| formula | symmetry | functional | remark | result |
|---|---|---|---|---|
| CoCs3Br5 | I4/mcm | r2SCAN+U+rVV10 | - | theoretical minimum direct band gap 3.12 eV |
| VCeO4F | C2/m | r²SCAN | - | O 2p electron count per atom (filled states) 4.7; occupied O 2p band center relative to the valence band maximum -2.00 eV; F 2p electron count per atom (filled states) 5.4; occupied F 2p band center relative to the valence band maximum -2.73 eV |
| AlCu4Mg | F-43m | r²SCAN | - | mean Mg Bader volume 5.7 Å3; mean Cu Bader volume 15.1 Å3; mean Al Bader volume 14.1 Å3 |
| CdHg2Am | Fm-3m | r²SCAN | - | N(EF) with SOC 0.62 per eV per atom |
| Ga3Rh2Mg3 | Cmcm | r²SCAN | - | Rh 4d electron count per atom (filled states) 8.6; occupied Rh 4d band centre relative to EF -2.52 eV; Ga 4s electron count per atom (filled states) 1.3; occupied Ga 4s band centre relative to EF -6.53 eV; Ga 4p electron count per atom (filled states) 2.6; occupied Ga 4p band centre relative to EF -3.27 eV |
| V2BaTeO8 | C2/m | r²SCAN | - | electron effective mass along b 0.67 m_0; electron effective mass me* at 4° from a 1.1 m_0; me* at 4° from the ab-plane normal 5.5 m_0 |
| Bi2Ca2Ba | P-3m1 | r2SCAN+rVV10 shifted to the HSE06 gap | - | long-wavelength index of refraction 2.91; high-frequency dielectric constant ε∞ 8.48; refractive index n (λ = 589 nm) 3.93; Δn (long-wavelength limit) 0.054; Δn(589 nm) 0.395; photon energy hν at the 1 per micron onset of direct absorption 1.74 eV |
| Co5CuSe8 | F-43m | r²SCAN | metallic, and in good metals electrons carry most of the heat | Pugh ratio (K/G) 2.23; speed of sound (longitudinal) 4.82 km/s; sound velocity vT (shear mode) 2.55 km/s; average sound velocity 2.85 km/s; Debye temperature θD 326 K; κph,min 0.81 W/m·K |
| GaTcLi2H6 | Cm | r²SCAN | - | Vzz(Li) 0.21 ×10²¹ V/m²; asymmetry parameter of the electric field gradient at Li 0.50; magnitude of the Li quadrupole coupling constant 0.207 MHz; highest Li NQR frequency 0.108 MHz; Vzz(Tc) 4.30 ×10²¹ V/m²; asymmetry parameter of the electric field gradient at Tc 0.63 |
| Ba4CmIr3O12 | C2/m | r²SCAN | - | dNN(Ir–O) 1.94 Å; shortest Cm–O bond length 2.24 Å; dNN(Ba–O) 2.74 Å |
| In2ZnRh4Sc | P4/mmm | r²SCAN | - | L* 77; CIE 1976 a* coordinate 1; CIELAB yellow-blue coordinate b* 3; chroma C* 3 |
| ZrMgSe3 | P2_1/m | r2SCAN+rVV10 | - | electron density-of-states effective mass 1.6 m_0; effective DOS Nc (T = 300 K) 5.2e+19 cm⁻³; CB1–CB2 separation 0.35 eV; valence-band hole effective mass 0.51 m_0; mh* (DOS) 0.67 m_0; Nv at room temperature 1.4e+19 cm⁻³ |
| PtCoLa4 | C2/c | r²SCAN | - | bare intraband plasma frequency ħω_p 1.99 eV; smallest eigenvalue of the unscreened plasma frequency tensor 1.77 eV; lowest plasmon frequency 11.25 eV; solar energy absorption of an opaque layer 45 %; fraction of daylight transmitted by a 10-nm-thick film 27 %; hyperbolic window width 0.00 eV |
| C5H9Br3O2 | P2_1/m | r2SCAN+rVV10 | - | electron density-of-states effective mass 2.6 m_0; effective DOS Nc (T = 300 K) 1.1e+20 cm⁻³; CB1–CB2 separation 0.00 eV; valence-band hole effective mass 3.7 m_0; mh* (DOS) 4.9 m_0; Nv at room temperature 2.7e+20 cm⁻³ |
| ZnVTi4 | C2/m | r²SCAN | - | mean Ti Bader volume 14.7 Å3; mean V Bader volume 18.8 Å3; mean Zn Bader volume 20.4 Å3 |
| ScCo2La3O9 | P-3m1 | r2SCAN+U | - | hole eff. mass (ab plane) 4.1 m_0; mh* (∥ c) 4.8 m_0 |